Computed values

Hf2SSe3 (space group P3m1), Zr substituting for Hf (next to 6 Se), 1 in 8
functional: r²SCAN+D3(BJ)
energy of substitution: 0.0 eV